[r2SCAN+rVV10] tetragonal P42/nmc HfO2 with Ca and Nb substituting 6.25% and 12.5% of the cations, respectively, 0 GPa, Hf26Nb4Ca2O64 quasirandom supercell, single configuration (remark: the tetragonal cell is distorted, and is tetragonal only on average): mean Bader net atomic charge on niobium = 2.86 e, mean Bader net atomic charge on hafnium = 2.74 e, mean Bader net atomic charge on calcium = 1.59 e, mean Bader net atomic charge on oxygen = -1.34 e